Simulation summary

When B(Si) in AgInSiSe4 in I-4, tetragonal is calculated with the study of a defect (r²SCAN, along one configuration coordinate), the width of the acceptor-related luminescence band at room temperature is 0.44 eV and the Huang–Rhys parameter S of the defect center is 24.1. We ran HSE06+D3 on chalcopyrite zinc silicon arsenide and found that its E_f is -0.2 eV atom⁻¹. Experimentally, it has a formation enthalpy of -92.9 kJ/mol. We ran r²SCAN on a Hf2Ta4Rh5Ir2Sb7(20-1) slab in P1, triclinic (remark: may be polar) and found that its E_surf is 1.8 J/m². When MgZn2-type TbTc2 is calculated with r²SCAN, the volume is 18 Å^3/atom. We ran r²SCAN on a pyrochlore yttrium pyrogermanate(110) slab in Fd-3m, cubic and found that its VBM depth below vacuum is 6.0 eV. When the (10-13) surface of NaTaTe2 in P63/mmc is calculated with r²SCAN+rVV10, the E_vac − EF is 3.7 eV. We ran r²SCAN on Mn8Si3Sb3 in Fmm2, orthorhombic and found that its theoretical band gap Eg is 0.0 eV. We ran r²SCAN on Ni7Ga4Si3 in R3, rhombohedral and found that its volume is 11 Å^3/atom. We ran r²SCAN on CsMg2(BF4)5 in C2/m, monoclinic and found that its E_f is -3.3 eV atom⁻¹. When Ta8N13 in Pm is calculated with r²SCAN, the volume is 13 Å^3/atom. We ran r²SCAN on V(S)^0 in NaSr3SiS3 in P-1, triclinic (S-rich growth conditions) and found that its defect formation energy is 4.8 eV. We ran r²SCAN on half-Heusler ZrPdBi and found that its volume is 23 Å^3/atom. When SrYPd6B in F-43m, cubic is calculated with r²SCAN, the bulk modulus K is 130 GPa. We ran derived from HSE06, and from the study of a defect (r²SCAN+rVV10, against HSE06's band edges) on In on Sn's site in Mg3HfSn4I18 in C2 and found that its energy separation between the dopant's acceptor level and the closer band edge is 1.01 eV. When Sr4Ga2HfWO12 in P4/m, tetragonal is calculated with HSE, the theoretical band gap with SOC is 3.92 eV. We ran r²SCAN on Ba2Sc8Pd7Sb8S2 in P-4m2 and found that its bulk modulus K is 84 GPa. When a Hf2HgSnB3(0001) slab in P-3m1, trigonal is calculated with r²SCAN, the E_vac − EF is 4.2 eV. We ran r²SCAN+rVV10 on nickel pyroarsenate in P-3, trigonal and found that its magnetic moment is 0.0 μ_B/atom. When a BaNi2P4(111) slab in Fddd, orthorhombic (non-spin-polarized) is calculated with r²SCAN, the E_vac − EF is 3.0 eV. When RuSO4 in Cmcm is calculated with r²SCAN, the volume is 11 Å^3/atom. When Cd2OF2 in Ibca, orthorhombic is calculated with r²SCAN+rVV10, the mass density is 6.28 g/cc, the formation energy with respect to competing phases is 50 meV/atom and the energy of cohesion is 3.45 eV atom⁻¹. When a MoPt2-type WPt2(110) slab is calculated with r²SCAN, the E_vac − EF is 5.3 eV. We ran HSE on YMg2SbN4 in P2/c, monoclinic and found that its theoretical band gap Eg is 3.3 eV. When V(Te)^0 in KAc2AsTe2 in P-3m1, trigonal (Te-rich growth conditions) is calculated with r²SCAN+rVV10, the defect formation energy is 3.9 eV.